Calculated properties

Zn$_3$CdSi$_4$As$_6$Sb$_2$ in P1 by DFT-r2SCAN -> m$_h$* (harmonic average over directions) 0.162 m_e
Ca$_2$NiPdO$_6$ in R3 by DFT-r2SCAN (remark: doubtful) -> m$_h$* (harmonic average over directions) 4.451 m_e
C$_4$H$_6$ in C2/m, ε$_{biax}$ = -0.75% in the (001) plane by rVV10 -> m$_h$* (harmonic average over directions) 1.261 m_e, energy relative to the unstrained structure 0.062 meV atom⁻¹, average in-plane stress (tensile positive) -0.152 GPa
ordered Al$_{1.5}$Ga$_{0.5}$Se$_3$ in Cm, ε$_{biax}$ = -1.5% in the (001) plane by GLLB-SC -> m$_h$* (harmonic average over directions) 0.507 m_e
Mn$_3$WO$_6$ in R$\bar{3}$, ε_[11$\bar{2}$0] = -0.5%, uniaxial by DFT-PBEsol (remark: not the ground state; doubtful: the gap is so narrow that the bands may be inverted) -> m$_h$* (harmonic average over directions) 1.913 m_e
zinc(II) selenide (ZnSe) in P4$_2$/mnm, ε$_{biax}$ = -1.5% in the (100) plane by DFT-PBEsol -> m$_h$* (harmonic average over directions) 0.296 m_e, energy relative to the unstrained structure 1.819 meV atom⁻¹, average in-plane stress (tensile positive) -0.787 GPa; vs measured: unstrained ZnSe (phase not stated): hole mass = 0.6 m_e (300 K, zincblende and wurtzite not distinguished)
InScZnO4 in R3m by WC -> m$_h$* (harmonic average over directions) 0.836 m_e
ordered In$_{0.5}$Ga$_{0.5}$P in P3m1, ε$_{biax}$ = -1.5% in the (0001) plane by DFT-r2SCAN -> m$_h$* (harmonic average over directions) 0.292 m_e, energy relative to the unstrained structure 5.788 meV atom⁻¹, average in-plane stress (tensile positive) -2.663 GPa
C$_2$N$_2$S$_2$Se in Pnma, pressurized to 1 GPa by DFT (LDA) -> m$_h$* (harmonic average over directions) 2.018 m_e
In3Al2B3P8 in P222, -1% biaxial strain in the (010) plane by DFT (LDA) -> m$_h$* (harmonic average over directions) 0.240 m_e
CI$_2$Se$_4$ in Pna2$_1$, pressurized to 6 GPa by DFT (LDA) -> m$_h$* (harmonic average over directions) 1.681 m_e
SrPtO$_3$ in Cmcm by DFT-r2SCAN (remark: doubtful) -> m$_h$* (harmonic average over directions) 1.929 m_e
Ag$_3$Zn$_2$F$_7$ in I4/mmm, pressurized to 8 GPa by optB88-vdW -> m$_h$* (harmonic average over directions) 4.015 m_e
Y$_3$O$_4$At in P4/mmm by DFT-r2SCAN -> m$_h$* (harmonic average over directions) 1.173 m_e, median photon energy of the optical transitions 7.535 eV
CsRbNiH4 in I-4m2, on the lattice of CsRbPdH4 by DFT-PBEsol (remark: doubtful) -> m$_h$* (harmonic average over directions) 8.825 m_e
C11H8BrN3O in P-1, at 2 GPa by DFT (LDA) -> m$_h$* (harmonic average over directions) 1.930 m_e